{"formula": "Ba3SrSb2O9", "sg": "P-1", "xc": "HSE06", "calculated band-gap energy [eV]": 5.1}
{"formula": "Sb(SH)S", "sg": "#62", "xc": "HSE06", "calculated band-gap energy [eV]": 2.4}